Zr2CBi (P63/mmc); DFT-r2SCAN; density 8.90 g/cm³; E$_{hull}$ (compound itself excluded from the hull) 1 meV per atom; cohesive energy per atom 6.08 eV/atom; total density of states (TDOS) at E$_{F}$ 0.45 per eV per atom
MgIn$_{2}$ (I4$_{1}$/amd); DFT-r2SCAN; density 5.91 g/cm³; E$_{hull}$ (compound itself excluded from the hull) 18 meV per atom; cohesive energy per atom 2.26 eV/atom; total density of states (TDOS) at E$_{F}$ 0.38 per eV per atom
SrCu$_{2}$S$_{2}$ (I4/mmm); DFT-r2SCAN; density 5.20 g/cm³; E$_{hull}$ (compound itself excluded from the hull) 59 meV per atom; cohesive energy per atom 4.16 eV/atom
alpha-TeO2 (P41212); r²SCAN+D4; density 6.00 g/cm³; E$_{hull}$ (compound itself excluded from the hull) -64 meV per atom [experiment: density = 6 g/cm³ (α (paratellurite), single crystal)]
KZnSb (P63/mmc); DFT-r2SCAN; density 4.02 g/cm³; E$_{hull}$ (compound itself excluded from the hull) -107 meV per atom; cohesive energy per atom 2.15 eV/atom
CsBaIrH$_{6}$ (F-43m); DFT-r2SCAN; density 5.29 g/cm³; E$_{hull}$ (compound itself excluded from the hull) 6 meV per atom; cohesive energy per atom 3.23 eV/atom
MgHgPO$_{4}$ (P1); r²SCAN+rVV10; density 5.00 g/cm³; E$_{hull}$ (compound itself excluded from the hull) 69 meV per atom; cohesive energy per atom 4.73 eV/atom
NaSbTe$_{2}$ (P6$_{3}$/mmc); DFT-r2SCAN; density 5.11 g/cm³; E$_{hull}$ (compound itself excluded from the hull) 30 meV per atom; cohesive energy per atom 2.55 eV/atom [experiment: NaSbTe2 (cubic, Fm-3m): density = 5.24 g/cm³ (X-ray density, metastable, quenched)]
K$_{2}$Ge$_{3}$O$_{7}$ (C2/c); r²SCAN+rVV10; density 4.52 g/cm³; E$_{hull}$ (compound itself excluded from the hull) 34 meV per atom; cohesive energy per atom 4.78 eV/atom
LiYCl$_{2}$ (P6$_{3}$/mmc); r²SCAN+rVV10; density 3.58 g/cm³; E$_{hull}$ (compound itself excluded from the hull) 151 meV per atom; cohesive energy per atom 3.99 eV/atom
Li$_{5}$Mn$_{2}$O$_{2}$F$_{5}$ (I4/mmm); r²SCAN+U; density 3.48 g/cm³; E$_{hull}$ (compound itself excluded from the hull) 47 meV per atom
LaPt2Cd2 (I4/mmm); DFT-PBEsol; density 11.75 g/cm³; total density of states (TDOS) at E$_{F}$ 0.46 per eV per atom
BiCl (C2/m); DFT-r2SCAN; density 6.11 g/cm³; E$_{hull}$ (compound itself excluded from the hull) 25 meV per atom; cohesive energy per atom 2.53 eV/atom
RbGeAsI$_{6}$ (R3); DFT-r2SCAN; density 3.80 g/cm³; E$_{hull}$ (compound itself excluded from the hull) 53 meV per atom; cohesive energy per atom 2.22 eV/atom
NaBe2(BO3)F2 (Ccc2); r²SCAN+rVV10; density 1.80 g/cm³; cohesive energy per atom 5.74 eV/atom
GdOsH$_{8}$ (I4mm); DFT-r2SCAN; density 7.11 g/cm³; E$_{hull}$ (compound itself excluded from the hull) 103 meV per atom; cohesive energy per atom 3.32 eV/atom; total density of states (TDOS) at E$_{F}$ 0.11 per eV per atom
RbMo2SbO8 (Pcca); r²SCAN+rVV10; density 4.57 g/cm³; E$_{hull}$ (compound itself excluded from the hull) 41 meV per atom; cohesive energy per atom 5.23 eV/atom
MgNiAl$_{2}$ (Fm-3m); DFT-r2SCAN; density 3.99 g/cm³; E$_{hull}$ (compound itself excluded from the hull) 278 meV per atom; cohesive energy per atom 3.52 eV/atom; total density of states (TDOS) at E$_{F}$ 0.39 per eV per atom
ThIr2Ge2 (I4/mmm); DFT-r2SCAN; density 13.91 g/cm³; E$_{hull}$ (compound itself excluded from the hull) 81 meV per atom; cohesive energy per atom 6.39 eV/atom; total density of states (TDOS) at E$_{F}$ 0.39 per eV per atom
TmOCl (R-3m); vdW-DF-cx; density 6.59 g/cm³; E$_{hull}$ (compound itself excluded from the hull) -113 meV per atom
BaCuAg (Pmma); DFT-PBE; density 6.11 g/cm³; E$_{hull}$ (compound itself excluded from the hull) 32 meV per atom; cohesive energy per atom 2.81 eV/atom; total density of states (TDOS) at E$_{F}$ 0.42 per eV per atom
Sr$_{2}$H$_{2}$IBr (P4mm); r²SCAN+rVV10; density 4.50 g/cm³; E$_{hull}$ (compound itself excluded from the hull) 6 meV per atom; cohesive energy per atom 3.42 eV/atom
KBaCePaO$_{6}$ (F-43m); r²SCAN+rVV10; density 6.30 g/cm³; E$_{hull}$ (compound itself excluded from the hull) 18 meV per atom; cohesive energy per atom 6.56 eV/atom
α-cadmium sulfate (Pmn2$_{1}$); r²SCAN+rVV10; density 4.82 g/cm³; E$_{hull}$ (compound itself excluded from the hull) -111 meV per atom; cohesive energy per atom 4.22 eV/atom [experiment: density = 4.691 g/cm³ (orthorhombic)]